Computed values

Within r2SCAN+rVV10, Cd3Zn (P6_3/mmc, No. 194) is found to have a crystallographic density Dx of 8.45 g/cm³, an energy above the lowest-energy combination of other phases of 55 meV atom⁻¹, a cohesive energy (E_coh) of 1.36 eV per atom and a DOS at the Fermi level of 0.22 per eV per atom.
Within r2SCAN, the (0001) facet of RbGa3O5 (R-3c, No. 167) is found to have an ionization potential (IP) of 3.33 eV.
Within r2SCAN+U, delafossite YCuO2 (R-3m, No. 166) is found to have a crystallographic density Dx of 4.99 g/cm³ and an energy above the lowest-energy combination of other phases of 16 meV atom⁻¹.
ScPdAs (F-43m, No. 216) was studied in r2SCAN, where its volume equals 18.9 Å^3/atom.